First-principles data

Formula & Symmetry & Method & V/N [Å^3/atom] \\
\hline
SrMnGa2O6 & C2/c & r2SCAN+U & 12.1 \\